HSE06 on r2SCAN geometries predicts that an In atom (neighbours O at 2.07, 2.13, 2.14, 2.24 and 2.27 Å; nearest metal Ga at 3.02 Å; 7.21 Å from the defect) at an O vacancy holding one H (charge 0; as H on metal; the missing O was bonded to 1 In and 2 Ga; nearest metals Ga at 1.7 Å, In at 2.3 Å, Ga at 2.5 Å, Ga at 3.5 Å and Zn at 3.6 Å) in amorphous InGaZnO4 of low density (5.53 g/cm³) (remark: not checked against measurements; a learned potential made the glass; it may ionize in a larger cell; this method's Ga and In couplings were 30 to 70% too small in two measured radicals; the isotropic part lacks core polarization; this form is never the stable one in HSE06) has a ¹¹⁵In hyperfine tensor average (A_xx + A_yy + A_zz)/3 of 118 MHz, an A_min(¹¹⁵In) (hyperfine principal value of smallest magnitude) of 117 MHz, an intermediate-magnitude principal value of the ¹¹⁵In hyperfine tensor of 117 MHz and an A_max(¹¹⁵In) (hyperfine principal value of largest magnitude) of 121 MHz.